Calculated properties

HSE06 predicts that ordered InP0.8As0.2 (R3m, No. 160) (remark: doubtful: it includes the strain energy of another functional's geometry) has a formation energy of -0.33 eV per atom. PET-OMat-S (machine-learned potential) gives RuAl5 (P-3m1, No. 164) a formation energy of -0.15 eV per atom. HSE06 predicts that ordered Mg0.5Zn0.5S (Cm, No. 8) (remark: doubtful: it includes the strain energy of another functional's geometry) has a formation energy of -1.24 eV per atom. HSE06 predicts that NbRh7 (Fm-3m, No. 225) has a formation energy of -0.31 eV per atom. MACE-MPA-0 (machine-learned potential) predicts that In2Al2N3As (Cmm2, No. 35) has a formation energy of -0.38 eV per atom. r2SCAN gives MgAgAl (Cmcm, No. 63) a formation energy of -0.10 eV per atom. r2SCAN gives AlB2-type TiB2 (P6/mmm) a formation energy of -1.12 eV per atom. As measured, it has a formation enthalpy of -72 kcal/mol (298 K). HSE06+D3(BJ) predicts that NaVOCl4 (C2, No. 5) has a formation energy of -1.65 eV per atom. HSE06 gives ordered Cs1.5Li1.5Bi (R-3m, No. 166) a formation energy of -0.50 eV per atom. TM gives BaLaCuS2Se (Cmcm, No. 63) (remark: doubtful: it includes the strain energy of another functional's geometry) a formation energy of -1.75 eV per atom. BEEF-vdW gives Cu2HgIn2Se3S2 (Cm, No. 8) a formation energy of -0.39 eV per atom. BEEF-vdW predicts that L12 TiNi3 (Pm-3m, No. 221) has a formation energy of -0.45 eV per atom. When TiNi3 (D024, P63/mmc) is measured, the formation enthalpy is -140 kJ/mol. HSE06 gives ZnAsTe (Pmn21, No. 31) (remark: doubtful: it includes the strain energy of another functional's geometry) a formation energy of -0.05 eV per atom. PBEsol gives GaAlN2 (C2/m) a formation energy of -0.89 eV per atom. r2SCAN gives Ba2MgH6 (Fm-3m, No. 225) a formation energy of -0.55 eV per atom. MACE-MPA-0 (machine-learned potential) predicts that Ba2Bi2O5 (P4/mmm, No. 123) has a formation energy of -1.99 eV per atom.